At the optB88-vdW//r²SCAN+rVV10 level, MoCl5 adsorbed on a full inhibitor layer of benzenethiol (bound by PhSH → C6H5S* + ½ H2; 2.0 per nm²) on bare W(110) (1.48 nm² cell) (remark: not checked against measurements; the inhibitors move aside, over an unknown barrier) shows a molecular adsorption energy (negative if bound) of -4.11 eV. At the HSE06-D3(BJ)//r²SCAN+rVV10 level, tetrakis(ethylmethylamido)hafnium adsorbed on α-cristobalite SiO2(101) (Si-H coverage 4.9 nm⁻²) (1.63 nm² periodic slab model) (remark: not checked against measurements) shows a molecular adsorption energy (negative if bound) of -0.86 eV. According to ωB97M-V//r²SCAN+rVV10, (cyclopentadienyl)trimethoxohafnium adsorbed on a full inhibitor layer of butanethiol (bound by BuSH + OH* → C4H9S* + H2O; 3.3 per nm²), less one molecule per cell, on amorphous HfO2 with 6.7 OH per nm² (1.19 nm² cell) (remark: not checked against measurements; one patch of a glass that a learned potential made) has a molecular adsorption energy (negative if bound) of -1.74 eV. According to r²SCAN+rVV10, tricarbonyl(trimethylenemethane)ruthenium adsorbed on NH-covered TiN(111) with one group on every site that the next nitrogen layer would occupy (0.93 nm² periodic slab model) (remark: not checked against measurements) has a molecular adsorption energy (negative if bound) of -0.51 eV.